## CuAl (C2/m, monoclinic), F at a vacancy of Cu near Cu on Al's site, replacing one 4i Al atom whose nearest neighbor is Cu at 2.43 Å, cell with β = 125°
RPBE results
remark: not checked against measurements
formation energy relative to that of off-center F on Al's site, at the 4i Al site whose nearest neighbor is Cu at 2.43 Å: -0.32 eV